{"compound": "SnF4(001) facet", "system": "reaction Sn(OH)4* → Sn vacancy + Sn(OH)4(g) at a top Sn atom (originally bonded to 6 F), 1.65 nm^2 surface supercell", "method": "rev-vdW-DF2//r2SCAN+rVV10", "remark": "not checked against measurements; a state is an ion pair, not a neutral adsorbed molecule", "desorption energy of the etch product [eV]": 4.75}
{"compound": "ZnF2(110) facet", "system": "reaction Zn(N2H4)2* + 2 F* → Zn vacancy + ZnF2(N2H4)2(g) at a top Zn atom (originally bonded to 5 F), 1.65 nm^2 surface supercell", "method": "ωB97M-V//r2SCAN+rVV10", "remark": "not checked against measurements; a state may be metastable", "desorption energy of the etch product [eV]": 4.72}
{"compound": "NiCl2 (10-14) with one NiCl2 unit added", "system": "reaction Ni(NMe3)* + 2 Cl* → NiCl2(NMe3)(g) at the added Ni atom (originally bonded to 4 Cl), 1.44 nm^2 surface supercell", "method": "ωB97M-V//r2SCAN+rVV10", "remark": "not checked against measurements", "desorption energy of the etch product [eV]": 2.10}
{"compound": "adsorbate-free CaO(100)", "system": "reaction Ca(HCOO)2* + 2 H* (on O) → Ca vacancy holding 2 H + Ca(HCOO)2(g) at a top Ca atom (originally bonded to 5 O), 1.37 nm^2 surface supercell", "method": "r2SCAN+rVV10", "remark": "not checked against measurements; a state may be metastable", "desorption energy of the etch product [eV]": 4.15}
{"compound": "BaF2(111) facet", "system": "reaction Ba(HCOO)2* → Ba vacancy + Ba(HCOO)2(g) at a top Ba atom (originally bonded to 7 F), 1.48 nm^2 surface supercell", "method": "HSE06-D3(BJ)//r2SCAN+rVV10", "remark": "not checked against measurements", "desorption energy of the etch product [eV]": 5.17}
{"compound": "LaCl3(10-10) facet", "system": "reaction La(N2H4)* + 3 Cl* → La vacancy + LaCl3(N2H4)(g) at a top La atom (originally bonded to 8 Cl), 1.96 nm^2 surface supercell", "method": "rev-vdW-DF2//r2SCAN+rVV10", "remark": "not checked against measurements", "desorption energy of the etch product [eV]": 4.43}
{"compound": "β-ZrF4(100) with one added ZrF4 unit", "system": "reaction Zr(CH3COO)* + 3 F* → ZrF3(CH3COO)(g) at the added Zr atom (originally bonded to 6 F), 1.54 nm^2 surface supercell", "method": "r2SCAN+rVV10", "remark": "not checked against measurements", "desorption energy of the etch product [eV]": 2.74}
{"compound": "MnCl2(10-14) facet", "system": "reaction Mn(SCH3)* + Cl* → Mn vacancy + MnCl(SCH3)(g) at a top Mn atom (originally bonded to 5 Cl), 1.58 nm^2 surface supercell", "method": "rev-vdW-DF2//r2SCAN+rVV10", "remark": "not checked against measurements", "desorption energy of the etch product [eV]": 2.68}